First-principles data

Formula	Symmetry	Case	Functional	Remark	Result
Ge11Si	C2	As substituting for Ge (site 4 of 8), 1 in 33	HSE06	-	theoretical widest gap near the Fermi level 0.491 eV; theoretical gap between filled and empty levels 0.000 eV
LiK2BO3	P1, no. 1	P_{O} (site 3 of 3), site fraction 1/18	B1WC	-	theoretical widest gap near the Fermi level 2.135 eV; theoretical gap between filled and empty levels 2.125 eV; net spin moment of the cell 1 μB; largest spin moment on one atom 0.334 μB
MgCd2HgS4	I-42m	-	r2SCAN0	-	theoretical widest gap near the Fermi level 3.113 eV; theoretical gap between filled and empty levels 3.113 eV
Mn2MgO4	Fddd, no. 70	Ti_{Mn}, site fraction 1/8	HSE06	doubtful	theoretical widest gap near the Fermi level 1.871 eV